First-principles data

Cr2FeRhN (space group P4/mmm, No. 123), neutral iron vacancy, 30-atom cell, from the pure elements by PET-OMat-S (machine-learned potential) => formation energy 0.89 eV
HfRh2Co (space group P4/mmm), neutral Rh-on-Hf antisite, 32-atom cell, from the pure elements by MACE-MPA-0 (machine-learned potential) => formation energy 3.02 eV